{"formula": "CdZn2S2Te", "sg": "P3m1", "xc": "WC", "remark": "doubtful: it includes the strain energy of another functional's geometry", "formation energy [eV/atom]": -0.5}
{"formula": "Pb3Sn2Se2Te3", "sg": "C2/m", "xc": "LDA", "remark": "doubtful: it includes the strain energy of another functional's geometry", "formation energy [eV/atom]": -0.4}
{"formula": "Cs2TeCl4Br2", "sg": "I4/mmm", "xc": "SevenNet-l3i5 (machine-learned potential)", "formation energy [eV/atom]": -1.3}
{"formula": "4H(a)-tantalum diselenide", "case": "2D sheet, 1-layer slab", "xc": "rVV10", "formation energy [eV/atom]": -0.6}